Computed values

Q: What does GGA-PBEsol give for Mo self-diffusion along the coincidence interface of Mo(110) with N-terminated WC-type TaN(0001) (15:14 lattice match, 0.4° rotation, strains of 1.4% and -0.7% in TaN) (remark: the same calculation in r2SCAN missed its lab check; an idealized interface; may depend on the cell's width)?
A: The activation energy for Mo self-interstitial migration along [1̄11] is 3.74 eV and the activation energy for Mo self-interstitial migration along [11̄2] is 3.74 eV.

Task: estimate the GGA-PBEsol result for Mo self-diffusion along the Σ17 (530)[001] symmetric tilt grain boundary in bcc Mo (remark: the same calculation in r2SCAN missed its lab check; may depend on the cell's width).
Answer: activation energy for Mo self-interstitial migration along [35̄0] 1.28 eV

Task: estimate the r²SCAN result for Mo self-diffusion along the coincidence interface of Mo(110) with bcc Ta(110) (matched at 9:8 surface cells, rotated by 19.5°, Ta strained by 1.1% and 1.1%) (remark: this method missed its lab check; an idealized interface; metastable, as the host can rebuild around the defect; the defect probably lies lower away from the interface; an atom of the conductor has entered the other material).
Answer: activation energy for Mo self-interstitial migration along [1̄11] 0.21 eV and activation energy for Mo self-interstitial migration along [11̄2] 0.21 eV